Calculated properties

## CaAg in Cmcm
revTPSS results
remark: doubtful
mean carrier speed at the Fermi energy: 5.416 10⁵ m/s

## W₂MoO₉ in Cmmm, -2% [010] uniaxial strain
PBEsol results
strain energy: 7.059 meV atom⁻¹
axial stress under uniaxial loading (tensile positive): -7.226 GPa